Task: estimate the N12-SX result for the (100) surface of TbOCl in P4/nmm (5.8 Å film).
Answer: net moment 2.00 μB per atom

Q: What does DFT (r2SCAN) give for ZrTi2SiO8 in Cmmm?
A: The volume is 10.3 Å³ per atom.

Task: estimate the BEEF-vdW result for Al<sub>3</sub>PtTa<sub>2</sub> in P6<sub>3</sub>/mmc, #194.
Answer: density of states within about 0.4 eV of the Fermi level 0.397 states/eV per atom

Task: estimate the hybrid DFT (HSE06) result for a (100) slab of PdZr<sub>2</sub>H<sub>2</sub> (about 8 Å thick, with Br for the outermost H).
Answer: work function 3.61 eV

Task: estimate the DFT (PBEsol) result for a neutral Pt vacancy (site 3 of 4) in Ta2Pt9Ag in P4/mmm (24-atom cell).
Answer: density of states within about 0.4 eV of the Fermi level 0.450 states/eV per atom

Task: estimate the HISS result for Hf substituting for Sr (14-fold site) in Sr5Al6 in P-6m2 (1 in 20).
Answer: density of states within about 0.4 eV of the Fermi level 0.432 states/eV per atom

Q: What does EV93 give for the (010) surface plane of ZnCd<sub>3</sub>S<sub>3</sub>Te in Cm, #8 (8.3 Å film)?
A: The ionization potential is 5.49 eV.

Task: estimate the r2SCAN+SOC result for a neutral In vacancy (next to 2 In and 8 La) in La5In3 in C2/c (32-atom cell).
Answer: density of states within about 0.4 eV of the Fermi level 1.073 states/eV per atom